| formula | system | method | lower bound on ν_imag at the transition state [cm-1] |
|---|---|---|---|
| alpha-cristobalite SiO2 (101) surface, single silanol coverage 4.9 /nm² | reaction O-GaEt2* + H2O → O-GaEt(OH)* + C2H6 (co-reactant's ligand exchange; following O-H* + GaEt3 → O-GaEt2* + C2H6; the grafted Ga is bonded to one O and one OH of the surface), slab model with a 1.63 nm² lateral cell | r2SCAN+rVV10 | 1145 |